Computed values

amorphous zirconium-calcium-titanium-phosphorus (51 at.% Zr, 28 at.% Ca, 16 at.% Ti and 5 at.% P) by r²SCAN (remark: a learned potential made the glass) → mass density (ρ) 4.199 g/cm³, average coordination number 11.9, avg. bond length 3.310 angstrom, E_form 0.0649 eV/atom
amorphous zirconium-gold-copper (71 at.% Zr, 19 at.% Au and 10 at.% Cu) by r²SCAN (remark: a learned potential made the glass) → mass density (ρ) 8.614 g/cm³, average coordination number 12.3, avg. bond length 3.097 angstrom, E_form -0.182 eV/atom